First-principles data

* Pd<sub>6</sub>ZnZr [P4/mmm], neutral oxygen in an interstitial position, cell size N<sub>atoms</sub> = 32: r²SCAN+rVV10 electronic density of states near the Fermi level (within about 0.4 eV) 0.515 states/eV per atom
* Ti3Co2Ga3 [P31m], neutral Ga vacancy, 24-atom cell: DFT (PBEsol) electronic density of states near the Fermi level (within about 0.4 eV) 0.661 states/eV per atom
* HfNTi [P3m1], nitrogen-site carbon, 1-in-9 replacement: r²SCAN+D3(BJ)-ATM electronic density of states near the Fermi level (within about 0.4 eV) 0.697 states/eV per atom
* CGaNb<sub>3</sub> [Cmcm], neutral vacant niobium site (15-fold site), cell size N<sub>atoms</sub> = 30: optB88-vdW electronic density of states near the Fermi level (within about 0.4 eV) 0.531 states/eV per atom
* MnCo2Al [Fm-3m], Ti substituting for Mn, 1 in 8: r2SCAN meta-GGA (remark: doubtful) electronic density of states near the Fermi level (within about 0.4 eV) 0.639 states/eV per atom, spin polarization ratio near the Fermi energy 30.31 %, total spin moment m<sub>s</sub> of the cell 29.69 μ_B, maximum spin magnetic moment on a single atom 2.992 μ_B
* NaO<sub>4</sub>Pt<sub>3</sub> [Pm-3n], platinum-site palladium, 1-in-12 replacement: BEEF-vdW electronic density of states near the Fermi level (within about 0.4 eV) 0.339 states/eV per atom
* Al<sub>3</sub>V<sub>2</sub> [C2/m]: DFT-LDA electronic density of states near the Fermi level (within about 0.4 eV) 0.519 states/eV per atom
* Ba<sub>2</sub>FeHfO<sub>6</sub> [Fm-3m], neutral hafnium-on-barium antisite, cell size N<sub>atoms</sub> = 30: r2SCAN meta-GGA electronic density of states near the Fermi level (within about 0.4 eV) 0.073 states/eV per atom, spin polarization ratio near the Fermi energy 98.92 %, total spin moment m<sub>s</sub> of the cell 14 μ_B, maximum spin magnetic moment on a single atom 4.001 μ_B